First-principles data

Within RPBE, a (100)-oriented AlLa4Te3 surface (space group Pm-3m) (remark: on the La2AlTe side of (100), next to La) is found to have a RPBE energy barrier for dissociative chemisorption of N2(g) of 0.21 eV.
ZnNaSbSe4 (space group I-4) was studied in HSE06, where its calculated bandgap energy equals 2.34 eV.
NaCu2Ta4O12 (space group Immm) was studied in HSE06, where its volume per atom equals 11.5 A^3/atom.
Within r²SCAN, Pt8Na (space group P3m1) is found to have a volume per atom of 15.3 A^3/atom.